With HISS, we obtain for oxygen vacancy near the HfO2/Ge(001) interface (2.4 Å into the amorphous HfO2 from interface 1, the upper (001) face of Ge against HfO2, at a site bonded to 3 Hf, Fermi level at the VBM of Ge, against O2 molecules) (remark: one site in one model; a lower structure may be missing; not checked against measurements) a formation energy for a defect charge of +2 of 2.05 eV.
Calculations on SiHI2 on Si-terminated Mo3Si(110) with a preadsorbed PF3 density of 3.7 × 10¹⁴ cm⁻² (1.35 nm² of surface per periodic cell) with rev-vdW-DF2 (remark: this method missed its lab check on clean surfaces; the layer rearranges into a higher form than its reference, and a lower one may exist; an adsorbed state may be short-lived) yield an energy of formation from HI(g), SiH4(g) and H2(g) of -2.48 eV and a weakening of adsorption relative to the clean surface (positive if weaker) of 0.85 eV.
Calculations on CH2C(C)OH adsorbed on the Ir(100) surface with rev-vdW-DF2 (remark: this method missed its lab check) yield an energy of formation from CH4(g), H2O(g) and H2(g) of 2.62 eV.
With DFT-r2SCAN, we obtain for an As vacancy in the interfacial region between Al2O3 and the Ga-terminated GaAs(001) substrate (1.7 Å into the GaAs from interface 1, the upper cation-terminated (001) face of GaAs against Al2O3, at a site bonded to 4 Ga, Fermi level at the VBM of GaAs, against grey As) (remark: one site in one model; includes a wider rearrangement of the stack; not converged with the cell's size; not checked against measurements) a formation energy for a defect charge of -1 of 3.75 eV.
Calculations on F interstitial in amorphous Ga-Zn-O (Ga:Zn = 2:1) (at a site where it rests at charge -1 as a fluoride ion, with F bonded to Ga at 1.84 Å, Fermi level at the conduction band minimum, against ½F2) with DFT-HSE06 (remark: a learned potential made the glass; not checked against measurements; one site in one model) yield an energy of formation for charge state -1 of -3.23 eV.
With rev-vdW-DF2, we obtain for SiHI adsorbed on Ru/Si-terminated CsCl-type RuSi(110) precovered with 14.4 Si per nm² (0.97 nm² of surface per periodic cell) (remark: this method missed its lab check on clean surfaces; the surface itself rearranges) an energy of formation from SiH4(g), HI(g) and H2(g) of -1.20 eV and a weakening of adsorption relative to the clean surface (positive if weaker) of 0.63 eV.
Calculations on SiH3SiHSiH3 on C6H6-covered C54 TiSi2(111) (Si-terminated, initially 1.7 C6H6/nm²) (1.82 nm² of surface per periodic cell) with RPBE//rev-vdW-DF2 (remark: the same calculation in rev-vdW-DF2 missed its lab check on clean surfaces; an adsorbate has partly split) yield a formation energy relative to SiH4(g) and H2(g) of 0.45 eV.
Calculations on an interstitial O atom close to the interface of amorphous HfO2 with single-layer WSe2 (0.1 Å into the monolayer WSe2 from interface 1, bonded to 1 Hf + 1 Se at charge 0, bonded to 3 Hf at charge -2, Fermi level at the VBM of monolayer WSe2, against O2 molecules) with HISS (remark: one site in one model; the defect moves or rebonds away from this site; not converged with the cell's size; its depth differs with its charge; not checked against measurements) yield a formation energy for a defect charge of -2 of -0.82 eV.